Calculated properties

compound  space group  system  theory  remark  result
NaCaSb  F-43m, #216  -  HSE06  -  a-axis lattice constant 7.375 Å; density ρ 3.061 g/cm3; average nearest-neighbor distance ⟨d_NN⟩ 3.193 Å; avg. distance from Ca to its 4 NNs 3.193 Å
Mg4ZnHgAs4  P3m1  2 + 2 superlattice  HSE06  -  density ρ 5.272 g/cm3; average nearest-neighbor distance ⟨d_NN⟩ 2.668 Å; a-axis lattice constant 4.214 Å; c-axis length 27.16 Å; avg. distance from Zn to its 7 NNs 2.782 Å; avg. distance from Hg to its 7 NNs 2.834 Å
inverse Heusler Fe2CoGe  -  -  LAK  -  density of states N(E) averaged over approximately E_F ± 0.4 eV 0.648 states/eV per atom; spin polarisation of the electronic states near the Fermi level -48.21 %; largest local magnetic moment (spin contribution) 2.879 μ_B
PtGeSe  P2_13, #198  -  PBEsol  doubtful: two programs disagree under PBEsol  average electron effective mass 0.26 m_e
MnCdSe2  P-6m2  4 + 4 superlattice  r2SCAN  not the ground state  formation energy from the elements -0.7 eV/atom
Mo3Cd  Pm-3n, #223  -  LDA  doubtful: it includes the strain energy of another functional's geometry  formation energy from the elements 0.3 eV/atom
B2 NiGa  Pm-3m, #221  -  LDA  -  density of states N(E) averaged over approximately E_F ± 0.4 eV 0.437 states/eV per atom
ZrVTe4  P-3m1  1 + 1 superlattice  r2SCAN+D3(BJ)+SOC  -  density of states N(E) averaged over approximately E_F ± 0.4 eV 0.571 states/eV per atom; largest local magnetic moment (spin contribution) 1.758 μ_B; largest single-atom μ_orb (magnitude) 0.073 μ_B
Mg2Cd2CoCu3  P4/mmm, #123  2/2 superlattice  r2SCAN  doubtful  arithmetic mean of the Voigt and Reuss shear moduli 41.93 GPa; Hill Young's modulus E_H 107.9 GPa; stiffness matrix element C11 162.7 GPa; stiffness matrix element C12 19.43 GPa; stiffness matrix element C13 71.91 GPa; stiffness matrix element C33 108.3 GPa
MgCdC3  P2/m, #10  1/1 superlattice  LDA  -  density of states N(E) averaged over approximately E_F ± 0.4 eV 0.052 states/eV per atom
Pd2AlCu  Pmmm, #47  3/3 superlattice  PBEsol  -  cell volume per atom 13 A^3/atom
Zr2Al  Cmcm, #63  -  r2SCAN-L  -  density of states N(E) averaged over approximately E_F ± 0.4 eV 0.915 states/eV per atom
LiCuAl2Se2S2  P-4, #81  2/2 superlattice  HSE06  -  cell volume per atom 21 A^3/atom
Zn2Hg4TeSSe4  Cm  1 + 1 superlattice  PBEsol+D3  -  theoretical band gap E_g 0.0 eV
Li2Au2SeS  C2/m, #12  2/2 superlattice  PBEsol  -  directionally averaged hole effective mass (harmonic mean) 0.402 m_e
SrLiBiTe3  P2_1/m, #11  -  HSE06  -  formation energy from the elements -1.0 eV/atom
BaCaHg2Ge2  P-6m2, #187  2/2 superlattice  r2SCAN  doubtful  density of states N(E) averaged over approximately E_F ± 0.4 eV 0.191 states/eV per atom
AgAuC2O6  R-3, #148  1/1 superlattice  rSCAN  doubtful: the average over energy may be far from the value at the Fermi level itself, and can even change the other way  density of states N(E) averaged over approximately E_F ± 0.4 eV 0.493 states/eV per atom
Mo2NiPt  P2/m, #10  2/2 superlattice  PBEsol  -  cell volume per atom 14 A^3/atom
MgMnSe2  P4/mmm  1 + 1 superlattice  PBEsol  not the ground state  formation energy from the elements -0.7 eV/atom
KAuAl2O4  P-3m1, #164  2/2 superlattice  HLE17  -  average electron effective mass 0.97 m_e
Hg2ZnCdS4  Cm, #8  1/1 superlattice  r2SCAN  -  cell volume per atom 24 A^3/atom
Cu4Ge2Se3S3  Pmm2, #25  1/1 superlattice  PET-OMAD-S (machine-learned potential)  -  cell volume per atom 19 A^3/atom
Cu2AgIn  Pmmn, #59  -  PBEsol  -  cell volume per atom 15 A^3/atom
Ca2Mg2TaNbN6  C2, #5  1/1 superlattice  PBEsol  -  average electron effective mass 0.55 m_e
TaMo2  Fd-3m, #227  -  HSE06  doubtful: it includes the strain energy of another functional's geometry  formation energy from the elements 0.0 eV/atom
Lu4Sb2BiAs  R-3m  1 + 1 superlattice  r2SCAN  -  density of states N(E) averaged over approximately E_F ± 0.4 eV 0.141 states/eV per atom
ordered Al0.5Ga0.5  Amm2, #38  3/3 superlattice  r2SCAN  -  cell volume per atom 18 A^3/atom
EuCaMgPAs  Cmc2_1, #36  -  PBEsol  -  density of states N(E) averaged over approximately E_F ± 0.4 eV 1.592 states/eV per atom; spin polarisation of the electronic states near the Fermi level 97.90 %; largest local magnetic moment (spin contribution) 6.582 μ_B
CsSrSb  P4/nmm, #129  -  PET-OMAD-S (machine-learned potential)  -  cell volume per atom 46 A^3/atom
InBiV2O8  P2/c, #13  2/2 superlattice  sX-LDA  -  median photon energy hν for optical transitions 7.204 eV
GdLuO3  P3m1, #156  1/1 superlattice  MACE-MPA-0 (machine-learned potential)  -  cell volume per atom 14 A^3/atom